We ran r2SCAN meta-GGA on Mo$_3$Cu in contact with a-SiO$_2$ (remark: a learned potential made the glass) and found that its effective work function is 3.887 eV, its work function of the parted electrode is 4.128 eV and its unrelaxed work of separation is 1.101 J/m². When GaNi in contact with a-HfO$_2$ is calculated with r2SCAN meta-GGA (remark: a learned potential made the glass; this method failed a lab check: effective work function on HfO₂), the effective work function is 4.084 eV. When Cu$_3$Ru in contact with a-SiO$_2$ is calculated with r2SCAN meta-GGA (remark: a learned potential made the glass), the effective work function is 4.113 eV, the work function of the parted electrode is 4.298 eV and the unrelaxed work of separation is 0.622 J/m². When Ni$_3$La in contact with a-ZrO$_2$ is calculated with r2SCAN meta-GGA (remark: a learned potential made the glass; this method failed a lab check: effective work function on HfO₂), the effective work function is 3.592 eV. When PtW on amorphous HfO2 is calculated with r2SCAN meta-GGA (remark: a learned potential made the glass; this method failed a lab check: effective work function on HfO₂), the effective work function is 4.344 eV. When Re in contact with a-SiO$_2$ is calculated with r2SCAN meta-GGA (remark: a learned potential made the glass), the effective work function is 4.220 eV, the work function of the parted electrode is 4.463 eV and the unrelaxed work of separation is 1.177 J/m². We ran r2SCAN meta-GGA on crystalline Zr$_3$Mg in contact with a-Al$_2$O$_3$ (remark: a learned potential made the glass; this method failed its lab check) and found that its effective work function is 3.677 eV. When crystalline V3Ti on amorphous ZrO2 is calculated with r2SCAN meta-GGA (remark: a learned potential made the glass; this method failed its lab check), the effective work function is 3.868 eV. When crystalline Pd on amorphous Al2O3 with 2 O/nm² between them is calculated with r2SCAN meta-GGA (remark: a learned potential made the glass; this method failed its lab check), the effective work function is 6.096 eV. We ran r2SCAN meta-GGA on largely disordered Ca3Ru on amorphous HfO2 with 4.5 O/nm² between them (remark: a learned potential made the glass; this method failed its lab check) and found that its effective work function is 3.458 eV. When crystalline Nb$_3$Ti in contact with a-Al$_2$O$_3$, with 7 interfacial O atoms per nm² is calculated with r2SCAN meta-GGA (remark: a learned potential made the glass; this method failed its lab check), the effective work function is 4.247 eV. We ran r2SCAN meta-GGA on Pb$_3$Zr in contact with a-ZrO$_2$ (remark: a learned potential made the glass; this method failed a lab check: effective work function on HfO₂) and found that its effective work function is 3.879 eV.